Calculations on Lu1 Te2 Tl1 (#194) with mBJ yield a computed band gap in mBJ of 1.05 eV.
Calculations on ordered Cs0.5Li1.5CdTe2 (#119) with mBJ yield a computed band gap in mBJ of 2.44 eV.
With mBJ, we obtain for Cl9 Lu2 Na3 (#1) a computed band gap in mBJ of 6.82 eV.
With mBJ, we obtain for PdPtS2 (Pmmm) a computed band gap in mBJ of 0.41 eV.
Calculations on K1 Na1 Pd1 Te2 (#59) with mBJ yield a computed band gap in mBJ of 0.58 eV.
Calculations on Bi2 Ca1 Mg2 (#164) with mBJ yield a computed band gap in mBJ of 1.22 eV.
With mBJ, we obtain for zinc-blende InSb a computed band gap in mBJ of 0.24 eV. In experiments on InSb (F-43m), the band gap is 0.18 eV (sphalerite, at Γ).
With mBJ, we obtain for ordered Rb0.5Na0.5LuO2 (#166) a computed band gap in mBJ of 5.20 eV.